Calculated properties

AgZn2GaS4 [I-42m]; PBEsol; electron effective mass m* 0.15 m0
AlPSiS [P3m1], two-dimensional crystal, number of layers: 3; r2SCAN+D3(BJ)-ATM (remark: doubtful: the gap is so narrow that the bands may be inverted); electron effective mass m* 0.67 m0
Mg2VI6 [C2/m]; r2SCAN+rVV10; electron effective mass m* 1.92 m0
Zn2CdHgTe2Se2 [C2]; PBEsol; electron effective mass m* 0.04 m0